Simulation summary

Compound	System	Method	Distance from the Ba atom to its nearest neighbour, O (charge 0) [Å]	Displacement of the Ba atom from the lattice site (charge 0) [Å]	Distance from the Ba atom to its nearest neighbour, O (charge -2) [Å]	Displacement of the Ba atom from the lattice site (charge -2) [Å]
cubic SrTiO3	Ba at the Ti position (BaTi)	DFT-HSE06	2.34	0.71	2.31	0.49